Relaxed structures from a DFT study of Li on Ga's site in GaP (F-43m)

They can include metastable forms and reference structures, such as a clean host or a free molecule. Learned potentials proposed many of the starting structures, and made any amorphous part.

A periodic cell (Ga107LiP108, charge -1, net moment 1 μB), relaxed in HSE06:
216
Lattice="0 0 16.3558 0 16.3559 0 -16.3559 0 0" pbc="T T T"
Ga -5.443 0.001 -0.001
Ga -13.668 2.691 0.047
Ga -8.181 2.723 0.001
Ga -10.908 5.448 0.004
Ga -0.002 5.436 0.002
Ga -13.633 8.175 0.001
Ga 0.001 10.911 0
Ga -10.922 16.353 0.003
P -15.018 1.343 1.389
P -9.546 1.362 1.362
P -4.087 1.38 1.351
P -12.268 4.089 1.363
P -6.818 4.091 1.362
P -1.364 4.076 1.364
P -14.994 6.811 1.363
P -9.539 6.817 1.364
P -4.089 6.814 1.363
P -12.264 9.538 1.363
P -6.814 9.542 1.363
P -1.361 9.539 1.36
P -14.979 12.266 1.354
P -9.543 12.268 1.363
P -4.089 12.266 1.358
P -1.438 14.91 1.446
P -12.283 14.993 1.363
P -6.816 14.996 1.359
Ga -13.636 0.046 2.714
Ga -8.182 0.002 2.724
Ga -2.724 0.036 2.726
Ga -16.309 2.726 2.716
Ga -10.909 2.727 2.728
Ga -5.449 2.727 2.72
Ga -13.628 5.449 2.729
Ga -2.716 5.442 2.716
Ga -8.178 5.452 2.726
Ga -16.354 8.174 2.725
Ga -10.903 8.179 2.726
Ga -5.448 8.178 2.723
Ga -13.63 10.905 2.722
Ga -8.177 10.909 2.722
Ga -2.719 10.907 2.72
Ga -16.328 13.623 2.733
Ga -10.915 13.64 2.716
Ga -5.448 13.638 2.717
P -12.251 1.363 4.106
P -6.816 1.366 4.087
P -1.353 1.381 4.091
P -14.992 4.108 4.108
P -9.54 4.091 4.09
P -4.088 4.09 4.088
P -12.264 6.817 4.091
P -6.813 6.817 4.088
P -1.364 6.814 4.089
P -14.99 9.539 4.089
P -9.538 9.544 4.088
P -4.087 9.545 4.086
P -12.266 12.268 4.088
P -6.81 12.271 4.085
P -1.359 12.259 4.097
P -14.979 15.001 4.09
P -9.543 14.993 4.088
P -4.089 14.998 4.09
Ga 0.001 0 5.445
Ga -13.627 2.729 5.45
Ga -5.45 5.452 5.449
Ga -2.724 8.179 5.448
Ga -10.904 10.907 5.449
Ga -5.449 10.907 5.448
Ga -8.177 13.633 5.447
Ga -2.719 13.636 5.449
Ga -10.898 0.003 5.459
Ga -5.454 0.009 5.454
Ga -8.179 2.728 5.453
Ga -2.722 2.728 5.452
Ga -16.353 5.46 5.461
Ga -10.904 5.451 5.454
Ga -13.628 8.177 5.454
Ga -8.177 8.179 5.45
Ga -16.349 10.898 5.458
Ga -13.63 13.634 5.451
P -14.993 1.364 6.814
P -9.538 1.365 6.821
P -4.089 1.366 6.818
P -12.266 4.09 6.82
P -6.815 4.091 6.815
P -1.363 4.092 6.819
P -14.99 6.819 6.822
P -9.54 6.816 6.815
P -4.089 6.817 6.813
P -12.264 9.541 6.814
P -6.813 9.543 6.813
P -1.364 9.539 6.816
P -14.99 12.267 6.817
P -9.538 12.268 6.812
P -4.087 12.27 6.811
P -12.264 14.993 6.818
P -6.814 14.992 6.814
P -1.361 14.995 6.817
Ga -13.633 -0.001 8.18
Ga -8.178 0.003 8.178
Ga -2.725 0.002 8.182
Ga -10.908 2.724 8.184
Ga -5.454 2.728 8.18
Ga -0.001 2.723 8.181
Ga -13.632 5.448 8.184
Ga -8.18 5.451 8.18
Ga -2.727 5.453 8.179
Ga -10.905 8.176 8.179
Ga -5.451 8.179 8.177
Ga 0.001 8.177 8.179
Ga -13.628 10.902 8.179
Ga -8.177 10.905 8.177
Ga -2.724 10.907 8.177
Ga -16.354 13.63 8.181
Ga -10.903 13.63 8.177
Ga -5.448 13.633 8.177
P -12.272 1.362 9.547
P -6.822 1.365 9.538
P -1.363 1.362 9.546
P -14.994 4.085 9.547
P -9.544 4.089 9.544
P -4.092 4.092 9.539
P -12.267 6.812 9.544
P -6.816 6.816 9.54
P -1.364 6.817 9.539
P -14.99 9.533 9.537
P -9.54 9.54 9.54
P -4.089 9.543 9.538
P -12.264 12.265 9.539
P -6.813 12.268 9.538
P -1.364 12.267 9.542
P -14.994 14.993 9.545
P -9.539 14.992 9.539
P -4.089 14.992 9.542
Ga -5.459 0.004 10.898
Ga -13.646 2.711 10.923
Ga -8.185 2.724 10.909
Ga -2.729 2.729 10.908
Ga -10.911 5.445 10.911
Ga -5.455 5.451 10.905
Ga -0.006 5.45 10.905
Ga -13.632 8.172 10.908
Ga -8.18 8.176 10.905
Ga -2.727 8.177 10.903
Ga -16.353 10.895 10.896
Ga -10.904 10.902 10.905
Ga -5.45 10.906 10.904
Ga -13.628 13.627 10.907
Ga -8.178 13.63 10.904
Ga -2.716 13.639 10.913
Ga -10.908 16.351 10.907
Ga -0.002 16.353 10.92
P -14.992 12.248 12.248
P -15.003 1.355 12.29
P -9.549 1.362 12.272
P -4.105 1.363 12.25
P -12.274 4.082 12.274
P -6.821 4.089 12.267
P -1.363 4.092 12.263
P -14.994 6.809 12.271
P -9.544 6.812 12.267
P -4.092 6.816 12.264
P -12.266 9.536 12.266
P -6.815 9.541 12.264
P -1.363 9.537 12.264
P -9.54 12.265 12.265
P -4.088 12.268 12.266
P -12.268 14.993 12.267
P -6.818 14.994 12.264
P -1.364 14.992 12.28
Ga -8.181 -0.001 13.633
Ga -2.709 0.051 13.634
Ga -10.925 2.71 13.645
Ga -5.449 2.728 13.627
Ga -13.646 5.433 13.645
Ga -8.185 5.447 13.632
Ga -2.729 5.448 13.627
Ga -10.908 8.172 13.631
Ga -5.454 8.176 13.628
Ga -0.001 8.175 13.632
Ga -13.627 10.906 13.627
Ga -8.179 10.903 13.628
Ga -2.722 10.904 13.628
Ga -16.309 13.64 13.63
Ga -10.909 13.627 13.628
Ga -5.449 13.636 13.629
Ga -0.052 2.695 13.66
Ga -13.668 16.309 13.664
P -1.377 1.343 15.013
P -12.294 1.353 15.003
P -6.814 1.363 14.992
P -15.003 4.065 15.001
P -9.549 4.084 14.994
P -4.105 4.105 14.993
P -12.272 6.809 14.994
P -6.822 6.817 14.991
P -1.363 6.81 14.993
P -14.993 9.541 14.992
P -9.538 9.534 14.991
P -4.089 9.538 14.989
P -12.251 12.25 14.993
P -6.816 12.268 14.99
P -1.353 12.265 14.975
P -15.018 14.967 15.013
P -9.546 14.993 14.994
P -4.087 15.005 14.976
Li -16.337 0.022 16.334
Ga -2.709 2.721 16.305
Ga -5.454 10.902 16.347
Ga -13.636 13.642 16.31
Ga -2.724 13.63 16.32
Ga -5.459 5.458 16.352
Ga -8.178 8.178 16.353
Ga -2.725 8.174 16.354
Ga -10.898 10.897 16.353
Ga -8.182 13.632 16.354

A periodic cell (Ga107LiP108, charge -2), relaxed in HSE06:
216
Lattice="0 0 16.3558 0 16.3559 0 -16.3559 0 0" pbc="T T T"
Ga -10.925 0 0
Ga -5.433 -0.001 0.001
Ga -13.653 2.703 0.049
Ga -8.179 2.722 0.001
Ga -0.001 5.431 0.001
Ga -10.901 5.455 0.005
Ga -13.635 8.178 0
Ga -8.179 8.177 0
Ga -2.724 8.177 0.001
Ga -5.457 10.9 0.005
Ga -0.002 10.924 0
Ga -8.179 13.633 0
Ga -2.705 13.652 0.049
Li -16.352 16.351 0.006
P -15.002 1.358 1.355
P -9.546 1.362 1.362
P -4.073 1.36 1.362
P -12.257 4.1 1.36
P -6.814 4.087 1.364
P -1.362 4.071 1.362
P -14.995 6.811 1.363
P -9.538 6.819 1.365
P -4.089 6.813 1.364
P -12.27 9.543 1.364
P -6.821 9.536 1.365
P -1.363 9.544 1.362
P -14.997 12.285 1.36
P -9.545 12.268 1.364
P -4.102 12.255 1.36
P -12.287 14.996 1.36
P -6.813 14.993 1.363
P -1.359 15.001 1.355
Ga -13.655 0.05 2.703
Ga -8.179 0 2.723
Ga -16.308 2.704 2.705
Ga -10.912 2.727 2.728
Ga -5.439 2.713 2.714
Ga -13.63 5.445 2.728
Ga -8.177 5.449 2.725
Ga -2.714 5.437 2.714
Ga -10.908 8.18 2.725
Ga -5.45 8.176 2.725
Ga -0.001 8.178 2.723
Ga -13.645 10.919 2.713
Ga -8.181 10.907 2.725
Ga -2.728 10.91 2.728
Ga -10.921 13.643 2.713
Ga -5.447 13.628 2.728
Ga -0.052 13.654 2.702
Ga -2.705 16.307 2.704
P -12.257 1.36 4.101
P -6.814 1.363 4.089
P -1.362 1.361 4.072
P -14.997 4.101 4.101
P -9.54 4.089 4.09
P -4.087 4.085 4.087
P -12.267 6.817 4.09
P -6.815 6.813 4.09
P -1.365 6.813 4.088
P -14.994 9.543 4.088
P -9.544 9.542 4.09
P -4.091 9.539 4.09
P -12.272 12.271 4.085
P -6.818 12.266 4.09
P -1.361 12.256 4.1
P -14.997 14.996 4.071
P -9.545 14.992 4.088
P -4.102 14.996 4.101
Ga -0.002 0 5.432
Ga -13.63 2.727 5.446
Ga -2.714 2.713 5.438
Ga -5.448 5.446 5.448
Ga -13.633 8.18 5.449
Ga -10.911 10.909 5.447
Ga -13.645 13.643 5.437
Ga -8.181 13.631 5.449
Ga -2.728 13.628 5.446
Ga -10.902 0.004 5.456
Ga -8.177 2.724 5.45
Ga -16.353 5.455 5.456
Ga -10.906 5.451 5.452
Ga -8.179 8.178 5.451
Ga -2.726 8.176 5.45
Ga -5.452 10.904 5.452
Ga -0.006 10.9 5.456
Ga -5.457 16.351 5.456
P -14.995 1.362 6.812
P -9.538 1.364 6.82
P -4.089 1.363 6.814
P -12.267 4.089 6.817
P -6.815 4.089 6.815
P -1.365 4.087 6.814
P -14.992 6.819 6.82
P -9.542 6.815 6.816
P -4.09 6.813 6.815
P -12.268 9.542 6.814
P -6.816 9.54 6.816
P -1.366 9.536 6.82
P -14.994 12.268 6.813
P -9.544 12.266 6.814
P -4.091 12.265 6.817
P -12.27 14.992 6.813
P -6.821 14.991 6.82
P -1.363 14.994 6.812
Ga -13.635 0 8.178
Ga -8.179 0 8.179
Ga -2.724 -0.001 8.179
Ga -10.908 2.724 8.18
Ga -5.45 2.724 8.177
Ga -0.001 2.722 8.179
Ga -13.632 5.449 8.18
Ga -8.179 5.45 8.179
Ga -2.726 5.448 8.177
Ga -10.907 8.178 8.178
Ga -5.452 8.177 8.179
Ga -0.002 8.177 8.179
Ga -13.633 10.907 8.176
Ga -8.179 10.905 8.178
Ga -2.726 10.906 8.18
Ga -10.908 13.631 8.176
Ga -5.45 13.631 8.18
Ga -0.001 13.633 8.178
P -12.269 1.363 9.543
P -6.82 1.363 9.538
P -1.363 1.361 9.545
P -14.993 4.087 9.543
P -9.543 4.089 9.543
P -4.09 4.088 9.541
P -12.268 6.813 9.543
P -6.816 6.814 9.542
P -1.365 6.818 9.538
P -14.993 9.536 9.537
P -9.542 9.54 9.541
P -4.09 9.541 9.543
P -12.267 12.266 9.539
P -6.815 12.266 9.543
P -1.365 12.267 9.543
P -14.995 14.993 9.545
P -9.538 14.991 9.537
P -4.089 14.991 9.543
Ga -5.455 0.003 10.902
Ga -0.001 -0.001 10.925
Ga -13.644 2.713 10.919
Ga -8.18 2.724 10.908
Ga -2.727 2.725 10.912
Ga -10.91 5.446 10.91
Ga -5.452 5.45 10.906
Ga -0.005 5.454 10.902
Ga -13.632 8.176 10.907
Ga -8.179 8.177 10.906
Ga -2.726 8.178 10.908
Ga -16.353 10.9 10.901
Ga -10.906 10.904 10.905
Ga -5.448 10.908 10.91
Ga -13.63 13.628 10.91
Ga -8.177 13.631 10.907
Ga -2.714 13.642 10.919
Ga -10.901 16.351 10.901
P -14.996 1.36 12.285
P -9.544 1.363 12.269
P -4.1 1.358 12.258
P -12.271 4.085 12.271
P -6.817 4.088 12.267
P -1.36 4.098 12.258
P -14.993 6.813 12.269
P -9.543 6.813 12.267
P -4.09 6.815 12.267
P -12.267 9.539 12.266
P -6.815 9.541 12.267
P -1.365 9.542 12.269
P -14.997 12.255 12.255
P -9.54 12.265 12.266
P -4.087 12.269 12.271
P -12.257 14.996 12.255
P -6.814 14.991 12.269
P -1.362 14.994 12.285
Ga -8.179 -0.001 13.634
Ga -10.919 2.713 13.643
Ga -5.445 2.725 13.63
Ga -13.644 5.437 13.643
Ga -8.18 5.448 13.632
Ga -2.727 5.444 13.63
Ga -10.908 8.176 13.632
Ga -5.45 8.178 13.632
Ga -0.001 8.177 13.634
Ga -13.63 10.91 13.629
Ga -8.177 10.906 13.632
Ga -2.714 10.917 13.643
Ga -10.912 13.628 13.629
Ga -5.439 13.642 13.643
Ga -2.702 0.047 13.656
Ga -0.049 2.7 13.656
Ga -16.308 13.651 13.652
Ga -13.653 16.307 13.653
P -12.286 1.361 14.995
P -6.812 1.361 14.995
P -1.353 1.351 15.005
P -14.996 4.071 14.996
P -9.544 4.087 14.993
P -4.1 4.098 14.998
P -12.269 6.813 14.993
P -6.82 6.818 14.992
P -1.363 6.81 14.995
P -14.995 9.544 14.994
P -9.538 9.536 14.992
P -4.089 9.542 14.993
P -12.257 12.256 14.996
P -6.815 12.267 14.993
P -1.362 12.284 14.995
P -15.002 15.001 14.998
P -9.546 14.994 14.994
P -4.073 14.994 14.996
Ga -2.702 2.7 16.308
Ga -13.655 13.653 16.306
Ga -5.455 5.454 16.352
Ga -10.902 10.9 16.352
